Computed values

At the HSE level, an iron dopant on a germanium site (Fe$_{\mathrm{Ge}}$) in rutile germanium oxide [P4$_{2}$/mnm] (charge 0, spin 1, about D2h symmetry, nucleus: Ge with 6 O at 1.87 to 1.91 Å, 2.86 Å from the atom with the most spin, mean of 2 alike) (remark: the isotropic part lacks core polarization) shows an isotropic ⁷³Ge hyperfine coupling a of 1.23 MHz and an axial ⁷³Ge hyperfine coupling b (A∥ = a + 2b) of -0.11 MHz. At the PBEsol on HSE06 geometries level, the sulfur–vacancy complex (S$_{\mathrm{Ge}}$–V$_{\mathrm{Ge}}$) in diamond-cubic germanium [Fd$\bar{3}$m] (at the measured lattice, charge -1, spin 1/2, about Cs symmetry, nucleus: Ge with 4 Ge at 2.46 to 2.53 Å, 2.53 Å from the atom with the most spin, mean of 2 alike) (remark: probably depends on the cell's size; sensitive to the k-mesh; the isotropic part lacks core polarization) shows an isotropic ⁷³Ge hyperfine coupling a of -21.4 MHz and an axial ⁷³Ge hyperfine coupling b (A∥ = a + 2b) of -2.68 MHz.